Calculated properties

| Crystal | Symmetry | Case | Method | Remark | Formation energy [eV] |
|---|---|---|---|---|---|
| Zr4GaAlC2 | P-6m2 | neutral Ga vacancy, 32-atom cell, from the pure elements | PET-OMat-S (machine-learned potential) | - | 2.28 |
| Ge | I4₁/amd | neutral O at an interstitial site (Oᵢ), in-plane strain: +0.5% biaxial, plane: (001), cell size: 32 atoms, μi = μi(pure element) | MACE-MPA-0 (machine-learned potential) | - | -1.26 |
| WMo2Si6 | C222 | neutral Mo vacancy, 36-atom cell, from the pure elements | LDA | - | 3.06 |
| Pb₆S₅Se | P3̄m1 | neutral Se antisite on the S site (Se(S)) (site 2 of 3), 36-site supercell, all Δμ = 0 relative to the elemental phases | r²SCAN | doubtful: it includes the strain energy of another functional's geometry | 0.10 |
| Pb₃STe₂ | I4/mmm | neutral Pb vacancy (V(Pb)) (next to 4 S and 2 Te), 30-site supercell, all Δμ = 0 relative to the elemental phases | PBEsol | - | 1.40 |
| BaPd2SbBi | Pmm2 | neutral Ba vacancy (next to 6 Bi, 9 Pd and 3 Sb), 30-atom cell, from the pure elements | PET-OMat-S (machine-learned potential) | - | 3.19 |
| SnBiSbSe₄ | R3m | neutral Se antisite on the Sb site (Se(Sb)), 28-site supercell, all Δμ = 0 relative to the elemental phases | revTPSS | doubtful: it includes the strain energy of another functional's geometry | 1.28 |
| Hf2SnSiO8 | Cmm2 | neutral O vacancy (site 2 of 4), 24-atom cell, from the pure elements | PBE | - | 4.44 |
| GaAlSb2 | Pm | neutral Li interstitial, 24-atom cell, from the pure elements | PBEsol | - | -0.13 |
| γ-LiAlO₂ | - | neutral Al vacancy (V(Al)), 32-site supercell, all Δμ = 0 relative to the elemental phases | PET-OMat-S+D3(BJ) (machine-learned potential) | - | 13.03 |
| KHg₂ | Imma | neutral Hg vacancy (V(Hg)), 24-site supercell, μ_K at the K-rich limit | r²SCAN | - | 0.04 |
| α-Ga₄GeO₈ | - | neutral O vacancy (V(O)) (next to 2 Ga and 1 Ge), 26-site supercell, all Δμ = 0 relative to the elemental phases | PBE | - | 4.30 |